Simulation summary

- BaMg$_9$Cd$_2$ in I4$_1$/amd: r2SCAN net magnetization 0.0 μ_B/atom
- Ba$_3$MgTa$_2$O$_9$ (barium magnesium tantalate) in P$\bar{3}$m1, gap: HSE06, wavelength: 589, thickness: 500: an independent-particle absorption spectrum (r2SCAN, shifted to HSE06's gap) theoretical energy of the absorption threshold above the fundamental gap 0.34 eV, real refractive index (589 nm) 2.07, birefringence Δn at 589 nm 0.019